First-principles data

[r2SCAN meta-GGA] BaSrCa2Si2O8 (P-3): incompressibility = 70 GPa
[r2SCAN+U+rVV10] cubic TiV2O4 (Fd-3m): incompressibility = 186 GPa